DFT results

Crystal & Space group & System & Functional & Remark & Vacuum work function [eV] & expt. \\
\hline
FeB-type HfSi & Pnma & (100) surface, 6.8 Å film & PBEsol & - & 2.93 & - \\
(100) Ag3Mg surface & I4/mmm & d_slab = 6.1 Å & PBE & - & 4.10 & - \\
(110) NiCoSi2 surface & Pmc21 & d_slab = 8.2 Å & PBE & - & 4.46 & - \\
SnTe2 & Pa-3 & (001) surface, 3.7 Å film & PBEsol & doubtful & 4.20 & - \\
(010) Ga2Zr surface & Cmmm & d_slab = 6.5 Å & LDA & - & 4.25 & - \\
(110) L10 CuAu surface & P4/mmm & d_slab = 8.0 Å & RPBE & - & 4.32 & - \\
HfNbN2 & P-3m1 & (11-20) surface, 7.5 Å film & LDA & - & 4.22 & - \\
(100) Al3AuLa surface & I4mm & d_slab = 4.4 Å & PBE & - & 4.12 & - \\
pilsenite (Bi4Te3) & - & (11-20) face, d_slab = 11.1 Å & PBE & - & 4.24 & - \\
IrO2 & P42/mnm & (100) surface, 11.4 Å film & r2SCAN+D3(BJ) & - & 6.14 & - \\
(111) L12 Cu3Au surface & Pm-3m & d_slab = 6.5 Å & MS2 & - & 4.96 & - \\
CuC2N2S2 & P-1 & sheet, 1 layer & PBEsol & not the ground state; doubtful: the run may have ended in a false, metastable or unconverged electronic or spin state & 5.75 & - \\
InAgYNa & - & film, in (110) orientation,, ≈8-Å-thick layer & PBE & - & 3.37 & - \\
(100) In2BaSiGe surface & I4mm & d_slab = 9.2 Å & PBEsol & - & 3.70 & - \\
GeSb2Se2Te2 & R3m & sheet, 2 layers & r2SCANh & doubtful: the step to a band edge, which was taken from another method's bands, may not hold here & 4.04 & - \\
LaNi2Si & R-3m & (11-20) surface, 8.0 Å film & LDA & - & 3.92 & - \\
ZrTaS4 & - & neutral Zr vacancy in a sheet, 36-atom cell & PW91 & - & 5.45 & - \\
(11-20) WHfCN surface & P3m1 & d_slab = 8.9 Å & LDA & - & 3.98 & - \\
(001) B20 NiSi surface & P213 & d_slab = 13.4 Å & LDA & - & 4.91 & NiSi (Pnma): work function = 4.82 eV \\
Ni2STe & R3m & sheet, 4 layers & LDA & doubtful & 5.34 & - \\
(010) W3TaSi8 surface & Cmmm & d_slab = 11.8 Å & PBEsol & - & 4.45 & - \\
(010) Pb6S5Se surface & C2/m & d_slab = 6.3 Å & PBEsol & doubtful: the k-mesh, or the interpolation on it, may be too coarse & 4.20 & - \\
Al4Te2SeS & - & I substituting for S in a sheet, 1 in 4 & PBE+rVV10L & - & 3.81 & - \\
(100) BiAuTe4 surface & P2/m & d_slab = 11.7 Å & PBEsol & - & 4.94 & - \\